BaSeF (C2/m) / r2SCAN+rVV10 / enthalpy of formation -2.95 eV per atom
Cr4 Cu1 Fe1 Se8 (F$\bar{4}$3m) / r2SCAN / enthalpy of formation -0.73 eV per atom
BaAl2Se4 (Cccm) / r2SCAN+rVV10 / enthalpy of formation -1.52 eV per atom
Er3 La1 S6 (P2$_{1}$/m) / r2SCAN / enthalpy of formation -2.46 eV per atom